V3Sb2 (R-3m) was studied in DFT (PBEsol), where its mass per unit volume equals 7.60 g/cm³ and its density of states at the Fermi energy equals 1.06 per eV per atom. In the lab, it shows a density of 7.27 g/cm³ (Fe3Sn2 type, X-ray density, X-ray diffraction). Within r2SCAN meta-GGA, W2ReBC (Cmcm) is found to have a mass per unit volume of 16.70 g/cm³, an energy above the lowest-energy combination of other phases of 161 meV/atom, a crystal binding energy relative to isolated atoms of 7.54 eV atom⁻¹ and a density of states at the Fermi energy of 0.36 per eV per atom. Within r2SCAN meta-GGA, the Rh-Pd-Bi compound RhPdBi$_4$ (No. 97) is found to have a mass per unit volume of 12.11 g/cm³, an energy above the lowest-energy combination of other phases of 139 meV/atom, a crystal binding energy relative to isolated atoms of 3.19 eV atom⁻¹ and a density of states at the Fermi energy of 0.50 per eV per atom. Within r²SCAN+U, Fe4Ga3AlO12 (Pm) is found to have a mass per unit volume of 5.09 g/cm³. Within r²SCAN+D4, V2Pt3 (Pmm2) is found to have a mass per unit volume of 15.88 g/cm³, an energy above the lowest-energy combination of other phases of 25 meV/atom and a density of states at the Fermi energy of 0.73 per eV per atom. Tl$_2$MgS$_2$ (thallium magnesium sulfide) (No. 164) was studied in r²SCAN+rVV10, where its mass per unit volume equals 6.69 g/cm³ and its crystal binding energy relative to isolated atoms equals 3.44 eV atom⁻¹. Within r²SCAN+U+rVV10, chromium niobate (No. 65) is found to have a mass per unit volume of 5.36 g/cm³ and an energy above the lowest-energy combination of other phases of 28 meV/atom. the Ni-Ga compound NiGa (No. 198) was studied in DFT (PBE), where its mass per unit volume equals 8.37 g/cm³, its energy above the lowest-energy combination of other phases equals -2 meV/atom, its crystal binding energy relative to isolated atoms equals 4.09 eV atom⁻¹ and its density of states at the Fermi energy equals 0.37 per eV per atom. Within r²SCAN+rVV10, BaPbBr$_4$ (barium lead bromide) (No. 11) is found to have a mass per unit volume of 5.76 g/cm³, an energy above the lowest-energy combination of other phases of 9 meV/atom and a crystal binding energy relative to isolated atoms of 3.67 eV atom⁻¹. Within r²SCAN+U, Ra$_2$BiCoO$_6$ (radium bismuth cobalt oxide) (No. 12) is found to have a mass per unit volume of 8.77 g/cm³ and an energy above the lowest-energy combination of other phases of 51 meV/atom. Within r²SCAN+U, vanadium monoxide (No. 194) is found to have a mass per unit volume of 5.51 g/cm³. Experimentally, VO (Fm-3m) has a density of 5.758 g/cm³. Within PBE+U, Co$_3$OF$_5$ (No. 1) is found to have a mass per unit volume of 4.51 g/cm³. Hf$_6$Al$_2$O (hafnium aluminum oxide) (No. 139) was studied in r2SCAN meta-GGA, where its mass per unit volume equals 11.36 g/cm³, its energy above the lowest-energy combination of other phases equals 160 meV/atom, its crystal binding energy relative to isolated atoms equals 6.08 eV atom⁻¹ and its density of states at the Fermi energy equals 0.73 per eV per atom. LiNbN$_2$ (lithium niobium nitride) (No. 43) was studied in r2SCAN meta-GGA, where its mass per unit volume equals 5.22 g/cm³, its energy above the lowest-energy combination of other phases equals 9 meV/atom and its crystal binding energy relative to isolated atoms equals 5.53 eV atom⁻¹. Within r²SCAN+rVV10, KVWBr$_6$ (potassium vanadium tungsten bromide) (No. 146) is found to have a mass per unit volume of 4.81 g/cm³, an energy above the lowest-energy combination of other phases of 137 meV/atom and a crystal binding energy relative to isolated atoms of 3.58 eV atom⁻¹. Within r2SCAN meta-GGA, Cu$_2$GaAlS$_4$ (copper gallium aluminum sulfide) (No. 115) is found to have a mass per unit volume of 3.96 g/cm³, an energy above the lowest-energy combination of other phases of 12 meV/atom and a crystal binding energy relative to isolated atoms of 4.08 eV atom⁻¹.